| Crystal | Symmetry | System | Method | Remark | Result |
|---|---|---|---|---|---|
| MnP-type WP | Pnma | r2SCAN structure, axes b < a < c | HSE06 + Boltzmann transport with a constant mean free path | the same calculation in r2SCAN missed its lab check; so anisotropic that a polycrystal's value can lie far from the mean | nH(295 K) from the magnitude of the mean Hall coefficient 2.90 ×10²² cm⁻³; μH/λ at 295 K (mean free path λ in nm) 1.16 cm²/Vs |
| Nb5Sb4 | I4/m | crystal structure from r2SCAN | r2SCAN+SOC + Boltzmann transport with a constant mean free path | the same calculation in r2SCAN missed its lab check | nH(295 K) from the magnitude of the mean Hall coefficient 1.04 ×10²² cm⁻³; μH/λ at 295 K (mean free path λ in nm) 2.28 cm²/Vs |
| Y4Co3Ga16 | P4/mmm | crystal structure from r2SCAN | HSE06 + Boltzmann transport with a constant mean free path | the same calculation in r2SCAN missed its lab check; so anisotropic that a polycrystal's value can lie far from the mean | nH(295 K) from the magnitude of the mean Hall coefficient 0.562 ×10²² cm⁻³; μH/λ at 295 K (mean free path λ in nm) 2.85 cm²/Vs |
| Rb2SbBr6 | Fm-3m | crystal structure from r2SCAN | PBEsol + Boltzmann transport with a constant mean free path | the same calculation in r2SCAN missed its lab check; without dispersion, so weakly bound layers or chains may lie too far apart | nH(295 K) from the magnitude of the mean Hall coefficient 1.12 ×10²² cm⁻³; μH/λ at 295 K (mean free path λ in nm) 0.852 cm²/Vs |
| TlCu2Se2 | I4/mmm | r2SCAN structure | LAK + Boltzmann transport with a constant mean free path | the same calculation in r2SCAN missed its lab check; so anisotropic that a polycrystal's value can lie far from the mean | nH(295 K) from the magnitude of the mean Hall coefficient 2.42 ×10²² cm⁻³; μH/λ at 295 K (mean free path λ in nm) 1.11 cm²/Vs |
| LiNi2Si | Fm-3m | crystal structure from r2SCAN | PBEsol + Boltzmann transport with a constant mean free path | the same calculation in r2SCAN missed its lab check | nH(295 K) from the magnitude of the mean Hall coefficient 57.2 ×10²² cm⁻³; μH/λ at 295 K (mean free path λ in nm) 0.174 cm²/Vs |
| BaPt2Ga2 | P21/c | relaxed using the r2SCAN functional, b the shortest axis and a the longest | r2SCAN + Boltzmann transport with a constant mean free path | this method missed its lab check; the bands' parts of the mean Hall coefficient nearly cancel, so unequal scattering could change even its sign; so anisotropic that a polycrystal's value can lie far from the mean | nH(295 K) from the magnitude of the mean Hall coefficient 1.22 ×10²² cm⁻³; μH/λ at 295 K (mean free path λ in nm) 1.66 cm²/Vs |
| La6Ge3I5 | C2/m | relaxed using the r2SCAN functional, b the shortest axis and a the longest | r2SCAN+SOC + Boltzmann transport with a constant mean free path | the same calculation in r2SCAN missed its lab check; without dispersion, so weakly bound layers or chains may lie too far apart; so anisotropic that a polycrystal's value can lie far from the mean | nH(295 K) from the magnitude of the mean Hall coefficient 0.264 ×10²² cm⁻³; μH/λ at 295 K (mean free path λ in nm) 3.26 cm²/Vs |
| face-centered cubic Ba | - | crystal structure from r2SCAN | r2SCAN+SOC + Boltzmann transport with a constant mean free path | the same calculation in r2SCAN missed its lab check; the lattice has imaginary phonons at 295 K in one or more functionals | nH(295 K) from the magnitude of the mean Hall coefficient 0.221 ×10²² cm⁻³; μH/λ at 295 K (mean free path λ in nm) 7.01 cm²/Vs |
| La3B2N4 | Immm | r²SCAN geometry, a < b < c setting | LAK + Boltzmann transport with a constant mean free path | the same calculation in r2SCAN missed its lab check; so anisotropic that a polycrystal's value can lie far from the mean | nH(295 K) from the magnitude of the mean Hall coefficient 1.50 ×10²² cm⁻³; μH/λ at 295 K (mean free path λ in nm) 0.910 cm²/Vs |
| LuPd2Si | Pnma | r²SCAN geometry, cell setting with c < b < a | HSE06 + Boltzmann transport with a constant mean free path | the same calculation in r2SCAN missed its lab check; so anisotropic that a polycrystal's value can lie far from the mean | nH(295 K) from the magnitude of the mean Hall coefficient 1.24 ×10²² cm⁻³; μH/λ at 295 K (mean free path λ in nm) 1.65 cm²/Vs |
| Ta | Im-3m | r2SCAN structure | LAK + Boltzmann transport with a constant mean free path | the same calculation in r2SCAN missed its lab check | nH(295 K) from the magnitude of the mean Hall coefficient 6.58 ×10²² cm⁻³; μH/λ at 295 K (mean free path λ in nm) 2.09 cm²/Vs |
| LaRhAs | I41md | crystal structure from r2SCAN | r2SCAN+SOC + Boltzmann transport with a constant mean free path | the same calculation in r2SCAN missed its lab check | nH(295 K) from the magnitude of the mean Hall coefficient 2.05 ×10²² cm⁻³; μH/λ at 295 K (mean free path λ in nm) 1.39 cm²/Vs |
| Li2ZnSi | P63/mmc | crystal structure from r2SCAN | PBEsol + Boltzmann transport with a constant mean free path | the same calculation in r2SCAN missed its lab check; so anisotropic that a polycrystal's value can lie far from the mean | nH(295 K) from the magnitude of the mean Hall coefficient 1.05 ×10²² cm⁻³; μH/λ at 295 K (mean free path λ in nm) 1.53 cm²/Vs |
| Heusler Cu2TiIn | - | crystal structure from r2SCAN | PBEsol + Boltzmann transport with a constant mean free path | the same calculation in r2SCAN missed its lab check | nH(295 K) from the magnitude of the mean Hall coefficient 2.85 ×10²² cm⁻³; μH/λ at 295 K (mean free path λ in nm) 1.77 cm²/Vs |
| NbRh | P2/m | r2SCAN structure, axes b < a < c | r2SCAN+SOC + Boltzmann transport with a constant mean free path | the same calculation in r2SCAN missed its lab check; the lattice has imaginary phonons at 295 K in one or more functionals | nH(295 K) from the magnitude of the mean Hall coefficient 10.3 ×10²² cm⁻³; μH/λ at 295 K (mean free path λ in nm) 0.767 cm²/Vs |
| Li2In | Cmcm | r2SCAN structure, axes c < a < b | LAK + Boltzmann transport with a constant mean free path | the same calculation in r2SCAN missed its lab check | nH(295 K) from the magnitude of the mean Hall coefficient 2.50 ×10²² cm⁻³; μH/λ at 295 K (mean free path λ in nm) 1.63 cm²/Vs |
| HfOsSi | P-62m | crystal structure from r2SCAN | HSE06 + Boltzmann transport with a constant mean free path | the same calculation in r2SCAN missed its lab check; so anisotropic that a polycrystal's value can lie far from the mean | nH(295 K) from the magnitude of the mean Hall coefficient 0.772 ×10²² cm⁻³ |
| Na2Tl | C2221 | r2SCAN cell and atomic positions, with b > c > a | HSE06 + Boltzmann transport with a constant mean free path | the same calculation in r2SCAN missed its lab check; its Fermi surface is small, so slight doping could change this greatly | nH(295 K) from the magnitude of the mean Hall coefficient 0.0748 ×10²² cm⁻³; μH/λ at 295 K (mean free path λ in nm) 4.83 cm²/Vs |
| YZnSn2 | P4/nmm | crystal structure from r2SCAN | r2SCAN + Boltzmann transport with a constant mean free path | this method missed its lab check | nH(295 K) from the magnitude of the mean Hall coefficient 1.86 ×10²² cm⁻³; μH/λ at 295 K (mean free path λ in nm) 2.20 cm²/Vs |
| BaAu2 | P6/mmm | r2SCAN structure | r2SCAN+SOC + Boltzmann transport with a constant mean free path | the same calculation in r2SCAN missed its lab check | nH(295 K) from the magnitude of the mean Hall coefficient 0.733 ×10²² cm⁻³; μH/λ at 295 K (mean free path λ in nm) 3.58 cm²/Vs |
| Hf3Nb2Ga3 | P63/mcm | crystal structure from r2SCAN | PBEsol + Boltzmann transport with a constant mean free path | the same calculation in r2SCAN missed its lab check | nH(295 K) from the magnitude of the mean Hall coefficient 0.863 ×10²² cm⁻³; μH/λ at 295 K (mean free path λ in nm) 2.29 cm²/Vs |
| Lu3Ru2Ge3 | Cmcm | r²SCAN geometry, a < b < c setting | r2SCAN + Boltzmann transport with a constant mean free path | this method missed its lab check; so anisotropic that a polycrystal's value can lie far from the mean | nH(295 K) from the magnitude of the mean Hall coefficient 0.925 ×10²² cm⁻³; μH/λ at 295 K (mean free path λ in nm) 2.04 cm²/Vs |
| Sr2N | R-3m | crystal structure from r2SCAN | r2SCAN+SOC + Boltzmann transport with a constant mean free path | the same calculation in r2SCAN missed its lab check; without dispersion, so weakly bound layers or chains may lie too far apart; so anisotropic that a polycrystal's value can lie far from the mean | nH(295 K) from the magnitude of the mean Hall coefficient 1.58 ×10²² cm⁻³; μH/λ at 295 K (mean free path λ in nm) 1.06 cm²/Vs |
| Lu5Pb3 | P63/mcm | crystal structure from r2SCAN | r2SCAN + Boltzmann transport with a constant mean free path | this method missed its lab check | nH(295 K) from the magnitude of the mean Hall coefficient 1.09 ×10²² cm⁻³; μH/λ at 295 K (mean free path λ in nm) 1.38 cm²/Vs |
| Sc3Ni4Ge4 | Immm | r²SCAN geometry, a < b < c setting | r2SCAN+SOC + Boltzmann transport with a constant mean free path | the same calculation in r2SCAN missed its lab check | nH(295 K) from the magnitude of the mean Hall coefficient 4.85 ×10²² cm⁻³; μH/λ at 295 K (mean free path λ in nm) 0.555 cm²/Vs |
| BaPd2Bi2 | P21/m | r2SCAN-relaxed structure, b < a < c | HSE06 + Boltzmann transport with a constant mean free path | the same calculation in r2SCAN missed its lab check; without dispersion, so weakly bound layers or chains may lie too far apart; so anisotropic that a polycrystal's value can lie far from the mean | nH(295 K) from the magnitude of the mean Hall coefficient 9.64 ×10²² cm⁻³; μH/λ at 295 K (mean free path λ in nm) 0.339 cm²/Vs |
| TiRuGe | Ima2 | geometry optimized at the r²SCAN level, axis convention c < a < b | r2SCAN+SOC + Boltzmann transport with a constant mean free path | the same calculation in r2SCAN missed its lab check; so anisotropic that a polycrystal's value can lie far from the mean | nH(295 K) from the magnitude of the mean Hall coefficient 3.70 ×10²² cm⁻³; μH/λ at 295 K (mean free path λ in nm) 0.396 cm²/Vs |
| PbTaSe2 | P-6m2 | crystal structure from r2SCAN | HSE06 + Boltzmann transport with a constant mean free path | the same calculation in r2SCAN missed its lab check; the lattice has imaginary phonons at 295 K in one or more functionals; so anisotropic that a polycrystal's value can lie far from the mean | nH(295 K) from the magnitude of the mean Hall coefficient 1.39 ×10²² cm⁻³; μH/λ at 295 K (mean free path λ in nm) 2.31 cm²/Vs |
| Ni2HfSb | P63/mmc | r2SCAN structure | PBEsol + Boltzmann transport with a constant mean free path | the same calculation in r2SCAN missed its lab check; so anisotropic that a polycrystal's value can lie far from the mean | nH(295 K) from the magnitude of the mean Hall coefficient 1.94 ×10²² cm⁻³; μH/λ at 295 K (mean free path λ in nm) 2.13 cm²/Vs |
| hcp Cs | - | crystal structure from r2SCAN | LAK + Boltzmann transport with a constant mean free path | the same calculation in r2SCAN missed its lab check | nH(295 K) from the magnitude of the mean Hall coefficient 0.870 ×10²² cm⁻³; μH/λ at 295 K (mean free path λ in nm) 2.25 cm²/Vs |
| La2MgNi2 | P4/mbm | crystal structure from r2SCAN | HSE06 + Boltzmann transport with a constant mean free path | the same calculation in r2SCAN missed its lab check | nH(295 K) from the magnitude of the mean Hall coefficient 6.36 ×10²² cm⁻³; μH/λ at 295 K (mean free path λ in nm) 0.533 cm²/Vs |